At the r2SCAN+rVV10 level, a MoSi₂N₄ homobilayer, layers parallel, sliding from AbBcBbA BcCaCcB into AbBcBbA CaAbAaC stacking (biaxially strained by +2%, stacking written from the bottom layer up, anion sites capitalized) (remark: not checked against measurements) shows a maximum shear stress along the interlayer sliding path of 569 MPa, a C11 (2D, monolayer) of 508.8 N/m and a C12 (2D, monolayer) of 127.8 N/m.